Computed values

HSE06 predicts that Mg2Ca2AsS2Cl (Imm2) has a calculated electronic band gap of 2.6 eV.